DFT results

orthorhombic Nb3GaN in Cmcm, (001) plane strained biaxially by +0.8% | r²SCAN+SOC | N(E) within ~0.2 eV of E_F: 0.463 states/eV per atom
Mg2ZrAu in I4/mmm | r2SCAN meta-GGA | N(E) within ~0.2 eV of E_F: 0.371 states/eV per atom
TaGe in Fm-3m | WC | N(E) within ~0.2 eV of E_F: 0.625 states/eV per atom | Fermi-surface average of v_F: 5.876 10⁵ m/s | G_Hill: 64.85 GPa | E_VRH: 172.0 GPa | stiffness matrix element C11: 401.5 GPa | stiffness matrix element C12: 46.33 GPa
A7 P in R-3m, -3% biaxial strain in the (0001) plane | MS-B86bl | N(E) within ~0.2 eV of E_F: 0.189 states/eV per atom | Fermi-surface average of v_F: 7.661 10⁵ m/s
TaS2, sheet, -2.4% uniaxial strain in its plane, at right angles to a shortest lattice vector | DFT (PBEsol) | N(E) within ~0.2 eV of E_F: 0.734 states/eV per atom | strain-induced change in total energy: 6.110 meV per atom | in-plane uniaxial stress (+ tensile, − compressive): -2.561 N/m
ScTa2Sn4 in I4/mmm | DFT (PBEsol) | N(E) within ~0.2 eV of E_F: 0.713 states/eV per atom
tetragonal CdGa2 in I4/mmm | DFT (PBEsol) (remark: doubtful) | N(E) within ~0.2 eV of E_F: 0.402 states/eV per atom | Fermi-surface average of v_F: 12.15 10⁵ m/s
IrRuZnGa in F-43m, +1% biaxial strain in the (110) plane | DFT-LDA | N(E) within ~0.2 eV of E_F: 0.957 states/eV per atom | Fermi-surface average of v_F: 4.267 10⁵ m/s
tetragonal SrAuAl2Ge in I4mm, under 1.5 GPa pressure | DFT-LDA | N(E) within ~0.2 eV of E_F: 0.254 states/eV per atom
monoclinic Ti2SiGe in C2/m | DFT (PBEsol) | N(E) within ~0.2 eV of E_F: 0.529 states/eV per atom
NiPtCuAl3 in Pmm2 | WC | N(E) within ~0.2 eV of E_F: 0.431 states/eV per atom
monoclinic Ta5Al in C2/m, under 3 GPa pressure | AM05 | N(E) within ~0.2 eV of E_F: 0.814 states/eV per atom
tetragonal I in I4/mmm | LDA (VWN) | N(E) within ~0.2 eV of E_F: 0.513 states/eV per atom
hexagonal CoGe in P6/mmm | AM05 | N(E) within ~0.2 eV of E_F: 0.473 states/eV per atom
tetragonal SrCa4Ag5 in P4/mmm, (001) plane strained biaxially by +1% | optB88-vdW | N(E) within ~0.2 eV of E_F: 0.702 states/eV per atom
monoclinic HfNb2Si3Ge3 in C2 | SOGGA11 | N(E) within ~0.2 eV of E_F: 0.253 states/eV per atom
cubic CdO in Fm-3m, (001) plane strained biaxially by +1% | v2-sregTM | N(E) within ~0.2 eV of E_F: 0.187 states/eV per atom | Fermi-surface average of v_F: 2.094 10⁵ m/s
tetragonal YRh2GeP in I4mm | DFT-LDA | N(E) within ~0.2 eV of E_F: 0.566 states/eV per atom
rhombohedral Fe3S4 in R-3m, lattice fixed to that of Bi3S4 | rVV10 | N(E) within ~0.2 eV of E_F: 0.822 states/eV per atom | spin polarization P close to the Fermi level: -41.65 % | stiffness matrix element C11: 33.17 GPa | stiffness matrix element C12: 40.73 GPa | stiffness matrix element C13: -2.36 GPa | stiffness matrix element C33: -0.99 GPa
YAu3B2 in P6/mmm | DFT-LDA | N(E) within ~0.2 eV of E_F: 0.544 states/eV per atom
L11 PtCu, (10-10) plane strained biaxially by -1.6% | DFT-LDA | N(E) within ~0.2 eV of E_F: 0.408 states/eV per atom | Fermi-surface average of v_F: 7.628 10⁵ m/s | strain-induced change in total energy: 8.493 meV per atom | mean in-plane normal stress in the tension-positive convention: -6.535 GPa
tetragonal V5Se4 in I4/m, (001) plane strained biaxially by +1.5% | MVS (remark: doubtful: the average over energy may be far from the value at the Fermi level itself, and can even change the other way) | N(E) within ~0.2 eV of E_F: 0.721 states/eV per atom
ε-TiO, (0001) plane strained biaxially by +1.5% | DFT-LDA (remark: doubtful: the average over energy may be far from the value at the Fermi level itself, and can even change the other way) | N(E) within ~0.2 eV of E_F: 0.164 states/eV per atom
tetragonal MoCoNi2 in P4/mmm | PBEsol+SOC | N(E) within ~0.2 eV of E_F: 1.462 states/eV per atom